Q: What does r2SCAN+D4 give for ZrIrBi in F-43m?
A: The mass per unit volume is 12.32 g cm⁻³ and the decomposition energy ΔE<sub>d</sub> (compound minus competing phases) is -145 meV per atom.

Q: What does optB86b-vdW give for Bi<sub>2</sub>MgTe<sub>4</sub> in No. 166?
A: The mass per unit volume is 6.97 g cm⁻³ and the decomposition energy ΔE<sub>d</sub> (compound minus competing phases) is 4 meV per atom.

Task: estimate the r²SCAN result for ClHLa in No. 129.
Answer: mass per unit volume 5.00 g cm⁻³, decomposition energy ΔE<sub>d</sub> (compound minus competing phases) 120 meV per atom, cohesive energy of the solid 4.06 eV atom⁻¹ and electronic density of states at the Fermi level N(E<sub>F</sub>) 0.42 per eV per atom

Q: What does r²SCAN give for KAlF4 in Ima2?
A: The mass per unit volume is 2.87 g cm⁻³, the decomposition energy ΔE<sub>d</sub> (compound minus competing phases) is 18 meV per atom and the cohesive energy of the solid is 4.96 eV atom⁻¹.

As measured, K2MoO4 (C2/m) has a density of 3.105 g/cm³ (monoclinic, X-ray powder diffraction).
Q: What does r2SCAN+rVV10 give for K2MoO4 in C2/m?
A: The mass per unit volume is 3.21 g cm⁻³, the decomposition energy ΔE<sub>d</sub> (compound minus competing phases) is -126 meV per atom and the cohesive energy of the solid is 5.05 eV atom⁻¹.

Task: estimate the r²SCAN result for CuGaGe<sub>2</sub>P<sub>4</sub> in No. 7.
Answer: mass per unit volume 4.32 g cm⁻³, decomposition energy ΔE<sub>d</sub> (compound minus competing phases) 13 meV per atom and cohesive energy of the solid 3.74 eV atom⁻¹

Task: estimate the r²SCAN result for In<sub>2</sub>KSn<sub>2</sub> in No. 139.
Answer: mass per unit volume 5.29 g cm⁻³, decomposition energy ΔE<sub>d</sub> (compound minus competing phases) 23 meV per atom, cohesive energy of the solid 2.65 eV atom⁻¹ and electronic density of states at the Fermi level N(E<sub>F</sub>) 0.24 per eV per atom

Task: estimate the r²SCAN result for PbPt<sub>5</sub>Si in No. 123.
Answer: mass per unit volume 17.46 g cm⁻³, cohesive energy of the solid 5.54 eV atom⁻¹ and electronic density of states at the Fermi level N(E<sub>F</sub>) 0.16 per eV per atom

Q: What does vdW-DF3-opt2 give for CuH<sub>3</sub>Li<sub>4</sub> in No. 166?
A: The mass per unit volume is 2.19 g cm⁻³, the decomposition energy ΔE<sub>d</sub> (compound minus competing phases) is 41 meV per atom and the electronic density of states at the Fermi level N(E<sub>F</sub>) is 0.10 per eV per atom.

Q: What does r2SCAN+rVV10 give for Al<sub>2</sub>MgS<sub>2</sub>Se<sub>2</sub> in No. 166?
A: The mass per unit volume is 3.18 g cm⁻³, the decomposition energy ΔE<sub>d</sub> (compound minus competing phases) is 2 meV per atom and the cohesive energy of the solid is 4.26 eV atom⁻¹.

Q: What does GGA-PBEsol give for AgS<sub>3</sub>ScSr in No. 63?
A: The mass per unit volume is 4.52 g cm⁻³.

Q: What does r²SCAN give for Ga3Si5P2 in Pmma (no spin)?
A: The mass per unit volume is 3.33 g cm⁻³, the cohesive energy of the solid is 4.04 eV atom⁻¹ and the electronic density of states at the Fermi level N(E<sub>F</sub>) is 0.078 per eV per atom.

Task: estimate the r²SCAN result for CaLa<sub>5</sub>Sn<sub>2</sub> in No. 139.
Answer: mass per unit volume 6.29 g cm⁻³, decomposition energy ΔE<sub>d</sub> (compound minus competing phases) 37 meV per atom, cohesive energy of the solid 4.06 eV atom⁻¹ and electronic density of states at the Fermi level N(E<sub>F</sub>) 1.02 per eV per atom

Task: estimate the r²SCAN result for C<sub>2</sub>Li<sub>4</sub>N<sub>2</sub>Zn in No. 187.
Answer: mass per unit volume 2.49 g cm⁻³, decomposition energy ΔE<sub>d</sub> (compound minus competing phases) 166 meV per atom, cohesive energy of the solid 3.95 eV atom⁻¹ and electronic density of states at the Fermi level N(E<sub>F</sub>) 0.01 per eV per atom

Task: estimate the GGA-PBE result for Na<sub>2</sub>Si<sub>5</sub>Zn in No. 122.
Answer: mass per unit volume 2.71 g cm⁻³, decomposition energy ΔE<sub>d</sub> (compound minus competing phases) 10 meV per atom and cohesive energy of the solid 3.27 eV atom⁻¹

In experiments on Cl3CsSn (monoclinic, P21/c), the density is 3.46 g/cm³ (single crystal, X-ray density).
Q: What does r2SCAN+rVV10 give for Cl<sub>3</sub>CsSn in No. 167?
A: The mass per unit volume is 3.56 g cm⁻³, the decomposition energy ΔE<sub>d</sub> (compound minus competing phases) is 25 meV per atom and the cohesive energy of the solid is 3.34 eV atom⁻¹.

Q: What does r²SCAN give for AgAl<sub>3</sub>Au<sub>2</sub>Os<sub>2</sub> in No. 99?
A: The mass per unit volume is 13.26 g cm⁻³, the decomposition energy ΔE<sub>d</sub> (compound minus competing phases) is 43 meV per atom, the cohesive energy of the solid is 4.93 eV atom⁻¹ and the electronic density of states at the Fermi level N(E<sub>F</sub>) is 0.35 per eV per atom.

Q: What does r²SCAN give for LiN in No. 127?
A: The mass per unit volume is 1.86 g cm⁻³, the decomposition energy ΔE<sub>d</sub> (compound minus competing phases) is 13 meV per atom, the cohesive energy of the solid is 3.56 eV atom⁻¹ and the electronic density of states at the Fermi level N(E<sub>F</sub>) is 0.25 per eV per atom.

Task: estimate the GGA-PBE result for Al<sub>6</sub>Fe<sub>2</sub>NaSi<sub>3</sub> in No. 191.
Answer: mass per unit volume 3.23 g cm⁻³, decomposition energy ΔE<sub>d</sub> (compound minus competing phases) -4 meV per atom, cohesive energy of the solid 4.03 eV atom⁻¹ and electronic density of states at the Fermi level N(E<sub>F</sub>) 0.21 per eV per atom

Task: estimate the r²SCAN result for InNaS<sub>2</sub> in No. 26.
Answer: mass per unit volume 3.12 g cm⁻³ and cohesive energy of the solid 3.41 eV atom⁻¹

Task: estimate the r²SCAN result for Ga4Si3O8 in P-1.
Answer: mass per unit volume 2.87 g cm⁻³, decomposition energy ΔE<sub>d</sub> (compound minus competing phases) 215 meV per atom and cohesive energy of the solid 5.27 eV atom⁻¹

Q: What does r2SCAN+rVV10 give for Sc2RhO2 in I4/mmm?
A: The mass per unit volume is 5.30 g cm⁻³, the decomposition energy ΔE<sub>d</sub> (compound minus competing phases) is 522 meV per atom, the cohesive energy of the solid is 6.38 eV atom⁻¹ and the electronic density of states at the Fermi level N(E<sub>F</sub>) is 0.77 per eV per atom.

Q: What does r²SCAN give for HfOSc<sub>2</sub> in No. 194?
A: The mass per unit volume is 6.91 g cm⁻³, the decomposition energy ΔE<sub>d</sub> (compound minus competing phases) is 33 meV per atom, the cohesive energy of the solid is 5.89 eV atom⁻¹ and the electronic density of states at the Fermi level N(E<sub>F</sub>) is 0.81 per eV per atom.

Task: estimate the r²SCAN result for ZrNiAs in Pnma.
Answer: mass per unit volume 8.13 g cm⁻³, decomposition energy ΔE<sub>d</sub> (compound minus competing phases) 2 meV per atom, cohesive energy of the solid 5.36 eV atom⁻¹ and electronic density of states at the Fermi level N(E<sub>F</sub>) 0.44 per eV per atom